MnOBr [Pmmn, orthorhombic] | rVV10 | wavenumber of the lowest-lying optical phonon at the Brillouin zone centre (negative if imaginary): -160.1 cm-1
TiPt9Cu2 [I4/mmm, tetragonal], ordering with I4/mmm symmetry, 56% of pairs unlike | BEEF-vdW (remark: doubtful: it includes the strain energy of another functional's geometry) | total-energy difference E − E(ordered P4/mmm): -2.133 meV atom⁻¹
Nb4GaC2 [R-3m, rhombohedral], +1% uniaxial strain parallel to [11-20] | HSE06 | DOS within ~0.2 eV of E_F: 0.345 states/eV per atom
niobium diselenide [P6_3mc, hexagonal] | rev-vdW-DF2 | DOS within ~0.4 eV of E_F: 0.741 states/eV per atom
Sn7Ge5Si2 [Cm, monoclinic] | N12 (remark: doubtful: it includes the strain energy of another functional's geometry) | ΔH_f: 0.1 eV atom⁻¹
Co7In [Fm-3m], at 7.5 GPa | PBEsol | net spin moment: 1.2 μ_B/atom
PbHgSe2 [Amm2, orthorhombic], at p = 4 GPa | vdW-DF3-opt2 | DOS within ~0.2 eV of E_F: 0.325 states/eV per atom | mean Fermi velocity ⟨v_F⟩: 4.574 10⁵ m/s
Ba5Ga5Sn [P-6m2, hexagonal] | PET-OMAD-S (machine-learned potential) | ΔH_f: -0.5 eV atom⁻¹
cubic pyrochlore calcium pyrotantalate, -1.6% uniaxial strain parallel to [111] | r2SCAN | average electron effective mass: 0.70 m_0
Ti2Ta3V3 [Immm, orthorhombic], at p = 10 GPa | PBEsol | DOS within ~0.2 eV of E_F: 1.528 states/eV per atom
Fe2TeSe6 [P4_2/mnm, tetragonal] | optB88-vdW | calculated bandgap: 0.0 eV
Ti2TaNbCu2Al10 [I4/mmm] | PBEsol (remark: without LO-TO splitting) | top zone-centre optical mode: 384 cm-1